Calculated properties

[DFT (r2SCAN)] MgGe₂O₄ [P2/m, no. 10]: calculated VBM–CBM gap = 2.64 eV
[r²SCAN with independent particles and HSE06's gap, at 589 nm] ZnAl2Se4 [Pmm2], gap: HSE06, wavelength: 589, thickness: 500: refractive index at 589 nm (for photon energies below the direct gap) = 2.53, birefringence at 589 nm (if below the direct band gap) = 0.028
[DFT (PBEsol)] RbNaMg₂F₆ [R3, no. 146]: total (electronic + ionic) dielectric constant = 11.1
[Boltzmann equation in r²SCAN] YAuO2 [R-3m], temperature: 300, grain: 20: κl,avg (300 K, phonon BTE, r2SCAN) = 5.12 W/mK, lowest principal lattice thermal conductivity at room temperature from the phonon Boltzmann equation with r2SCAN force constants = 4.03 W/mK, κL,max/κL,min at room temperature (r2SCAN, BTE) = 1.40, r2SCAN BTE mode-averaged phonon linewidth normalized by frequency at room temperature = 5.5 %, relative coherence contribution to the lattice thermal conductivity at room temperature (BTE, r2SCAN) = 3 %, lattice thermal conductivity κL at room temperature with 20 nm grains (r2SCAN) = 3.2 W/mK
[DFT (r2SCAN)] MnSiP [Aea2]: total (electronic + ionic) dielectric constant = 43.2
[DFT (r2SCAN)] LaCo6Ni6B6 [R-3m]: B0 = 216 GPa
[hybrid DFT (HSE06)] Rb₂OTe [P31m, no. 157]: calculated smallest valence-to-conduction band separation at the same k-point = 3.24 eV
[r²SCAN+rVV10] Tl₂SeBr₄Cl₂ [I4/mmm, no. 139]: calculated VBM–CBM gap = 1.92 eV
[DFT (r2SCAN)] Cs2BiH [Pnma]: crystal density = 4.47 g cm⁻³, E_compound − E_competing phases = -6 meV/atom
[a learned potential, quasi-harmonic to first order, on a structure that the potential relaxed and DFT didn't] AgCu3S2 [P21]: average linear thermal expansion coefficient at room temperature (machine-learning potential) = 14.4 ×10⁻⁶ K⁻¹, mean αL (ML potential, 300–1000 K) = 15.2 ×10⁻⁶ K⁻¹, mean Grüneisen constant at room temperature using a machine-learned force field = 1.51, thermal pressure coefficient αK_T at room temperature (MLIP) = 3.70 MPa/K
[r²SCAN with independent particles and HSE06's gap, where absorption reaches 1 per μm] Sr₂ZrTiO₆ [P4/mmm, no. 123] (remark: by direct transitions alone, 0.63 eV above the indirect gap): photon energy at α = 1 × 10⁴ cm⁻¹ = 3.98 eV
[r²SCAN+rVV10] K₂BrClF₂ [Cmcm, no. 63]: calculated VBM–CBM gap = 3.44 eV